Simulation summary

Q: What does PBEsol give for the neutral S vacancy (VS) (site 2 of 2) in Y6BiAs2S3 [P-1, triclinic] (36-atom host supercell, chemical potentials taken from the elemental phases)?
A: The defect formation energy is 4.42 eV.

Q: What does PET-OMat-S (machine-learned potential) give for Zn substituting for Ir (ZnIr) in Cr3Ir [Pm-3n, cubic] (substituted fraction x = 1/8)?
A: The substitution energy is 1.17 eV.